Computed values

DFT-PBE run on HfTiAs2Br2, sheet, +2% biaxial strain in its plane (remark: doubtful) finished: electron affinity = 3.9 eV
WC run on AgCl₂Na [P4/mmm, #123] finished: computed electronic band gap = 1.1 eV
r²SCAN+D3(BJ)-ATM run on Sb2BiClI2 [Pmc21] finished: DOS within ~0.4 eV of EF = 0.169 states/eV per atom
MACE-MPA-0 (machine-learned potential) run on Mn₆PdRu [P-6m2, #187], +0.75% (0001) biaxial strain finished: atomic volume = 13 Å³/atom
PET-OMAD-S (machine-learned potential) run on ZrPtSi [Pnma], +2.25% biaxial strain in the (001) plane finished: elastic strain energy = 15.25 meV per atom, mean in-plane normal stress in the tension-positive convention = 6.540 GPa
PET-OMat-S (machine-learned potential) run on TiTaCo2Al8 [Imm2] (remark: without LO-TO splitting) finished: highest phonon wavenumber at q = 0 (without LO–TO splitting) = 443 1/cm
PBE+rVV10L run on ZrMoP2 [Imm2], +1.5% uniaxial strain along [001] finished: DOS within ~0.2 eV of EF = 0.298 states/eV per atom, elastic strain energy = 1.995 meV per atom, uniaxial tensile stress (negative in compression) = 2.616 GPa
PBE+D3 run on BaCuS₄Sn [I4mm, #107] finished: DOS within ~0.2 eV of EF = 0.661 states/eV per atom